Within r²SCAN+rVV10, MeOH adsorbed on Si(111), with one F on each top Si atom (coverage 0.87 per nm², intact) (remark: an idealized termination) is found to have a shortest H···F hydrogen-bond distance (adsorbate O-H donor) of 1.89 Å, a largest Δr(C–O) upon adsorption of 0.015 Å, a largest Δr(C–H) upon adsorption of -0.006 Å and a largest Δr(O–H) upon adsorption of 0.003 Å.
Within r²SCAN+rVV10, MeOH adsorbed on AlN(10-10), with one F on each top Al and one H on each top N (coverage 1.08 per nm², intact) is found to have a closest H···O hydrogen-bonding contact, surface N-H as donor of 2.06 Å, a largest Δr(C–O) upon adsorption of 0.013 Å, a largest Δr(O–H) upon adsorption of 0.006 Å and a largest Δr(C–H) upon adsorption of -0.003 Å.